Formula, Space group, Functional, Result, measured
trigonal Li₂MnZr₂Br₁₂, "P-31m, #162", r2SCAN+rVV10, calculated density 4.20 g/cm3; formation energy ΔE_cp relative to the most competing phases 37 meV per atom; cohesive energy 3.67 eV per atom, -
orthorhombic Li₂SO₄, "Fddd, #70", DFT-PBEsol, calculated density 2.59 g/cm3, Li2SO4 (P21/c): density 2.22 g/cm³ (298 K)
orthorhombic PbO, "Ibam, #72", r2SCAN+rVV10, calculated density 9.58 g/cm3; cohesive energy 4.24 eV per atom, "PbO (phase not stated): density 9.53 g/cm³, cohesive energy 662 kJ/mol (heats of formation)"
tetragonal SrMg₂WN₄, "I-42m, #121", DFT-r2SCAN, calculated density 5.61 g/cm3; formation energy ΔE_cp relative to the most competing phases 50 meV per atom; cohesive energy 5.10 eV per atom, -
tetragonal Zr₄PdAl, "I422, #97", r2SCAN+rVV10, calculated density 6.79 g/cm3; cohesive energy 5.76 eV per atom; total DOS at the Fermi energy 1.012 per eV per atom, -
cubic YThH₆, "Pm-3, #200", DFT-PBE, calculated density 7.10 g/cm3; formation energy ΔE_cp relative to the most competing phases 40 meV per atom; cohesive energy 3.53 eV per atom; total DOS at the Fermi energy 0.25 per eV per atom, -
YI3, R-3, r2SCAN+D4, calculated density 4.48 g/cm3; formation energy ΔE_cp relative to the most competing phases -217 meV per atom, density 4.62 g/cm³ (trigonal)
trigonal LiYbCu₂P₂, "P-3m1, #164", DFT-r2SCAN, calculated density 6.92 g/cm3; formation energy ΔE_cp relative to the most competing phases -52 meV per atom; cohesive energy 3.87 eV per atom; total DOS at the Fermi energy 0.68 per eV per atom, -
tetragonal Th₂PtC₂, "I4/mmm, #139", DFT-PBE, calculated density 12.36 g/cm3; formation energy ΔE_cp relative to the most competing phases 49 meV per atom; cohesive energy 7.36 eV per atom; total DOS at the Fermi energy 0.32 per eV per atom, -
tetragonal Y₂MgZrSb₂, "P-4m2, #115", DFT-r2SCAN, calculated density 5.87 g/cm3; cohesive energy 4.32 eV per atom; total DOS at the Fermi energy 0.415 per eV per atom, -
trigonal ZnSnS₂, "P3m1, #156", r2SCAN+rVV10, calculated density 4.52 g/cm3; formation energy ΔE_cp relative to the most competing phases 115 meV per atom; cohesive energy 3.46 eV per atom, -
orthorhombic LaNi, "Cmcm, #63", DFT-r2SCAN, calculated density 7.22 g/cm3; formation energy ΔE_cp relative to the most competing phases -16 meV per atom; cohesive energy 4.56 eV per atom; total DOS at the Fermi energy 0.79 per eV per atom, -
tetragonal HfNb₂Te₂, "P4/mmm, #123", r2SCAN+rVV10, calculated density 8.85 g/cm3; formation energy ΔE_cp relative to the most competing phases 50 meV per atom; cohesive energy 5.59 eV per atom; total DOS at the Fermi energy 0.45 per eV per atom, -
orthorhombic Li₂AlF₅, "Immm, #71", DFT-PBEsol, calculated density 2.54 g/cm3, -
orthorhombic ordered Hf₀.₅Zr₀.₅RuH₃, "Amm2, #38", DFT-r2SCAN, calculated density 9.10 g/cm3; formation energy ΔE_cp relative to the most competing phases 0 meV per atom; cohesive energy 4.30 eV per atom; total DOS at the Fermi energy 0.21 per eV per atom, -
trigonal ScMg₂NbC, "P3m1, #156", DFT-r2SCAN, calculated density 3.59 g/cm3; formation energy ΔE_cp relative to the most competing phases 15 meV per atom; cohesive energy 4.65 eV per atom; total DOS at the Fermi energy 0.36 per eV per atom, -
triclinic Li₅Nb₅W₃O₂₄, "P1, #1", DFT-r2SCAN, calculated density 5.67 g/cm3; formation energy ΔE_cp relative to the most competing phases 17 meV per atom; cohesive energy 6.20 eV per atom, -
rhombohedral La₂Ge₂S, "R-3m, #166", r2SCAN+rVV10, calculated density 6.17 g/cm3; formation energy ΔE_cp relative to the most competing phases 24 meV per atom; cohesive energy 5.37 eV per atom; total DOS at the Fermi energy 0.35 per eV per atom, -
orthorhombic Th₂RhSi₃, "Imm2, #44", DFT-r2SCAN, calculated density 8.77 g/cm3; formation energy ΔE_cp relative to the most competing phases 34 meV per atom; cohesive energy 6.19 eV per atom; total DOS at the Fermi energy 0.43 per eV per atom, -
hexagonal ScNbB₄, "P6/mmm, #191", DFT-r2SCAN, calculated density 5.30 g/cm3; formation energy ΔE_cp relative to the most competing phases -43 meV per atom; cohesive energy 6.84 eV per atom; total DOS at the Fermi energy 0.12 per eV per atom, -
CsMgF3, Pm-3m, DFT-r2SCAN, calculated density 4.82 g/cm3; formation energy ΔE_cp relative to the most competing phases 48 meV per atom; cohesive energy 4.46 eV per atom, -
hexagonal Laves phase CaMg₂, -, DFT-PBE, calculated density 1.73 g/cm3; formation energy ΔE_cp relative to the most competing phases -48 meV per atom; cohesive energy 1.76 eV per atom; total DOS at the Fermi energy 0.64 per eV per atom, -
orthorhombic NbOF₃, "Fmmm, #69", r2SCAN+rVV10, calculated density 4.14 g/cm3; cohesive energy 5.71 eV per atom, -
rhombohedral ArBiCl₃, "R3m, #160", r2SCAN+rVV10, calculated density 3.73 g/cm3; cohesive energy 2.23 eV per atom, -